DFT results

crystal & symmetry & system & method & net magnetic moment μ [Bohr magnetons per atom] \\
\hline
hexagonal Gd₂O₃ & P3̄m1 & -0.5% biaxial strain in the (0001) plane & LDA (VWN) & 2.80 \\